First-principles data

formula & symmetry & system & theory & 900 K Seebeck coefficient when doped to 1e+18 carriers per cubic centimeter [μV K⁻¹] & 900 K Seebeck coefficient when doped to 1e+19 carriers per cubic centimeter [μV K⁻¹] & 900 K Seebeck coefficient when doped to 1e+20 carriers per cubic centimeter [μV K⁻¹] & 900 K Seebeck coefficient when doped to 1e+21 carriers per cubic centimeter [μV K⁻¹] \\
\hline
monoclinic Sr3W2O9 & C2/c, #15 & holes & r²SCAN + SOC & 822 & 624 & 426 & 228 \\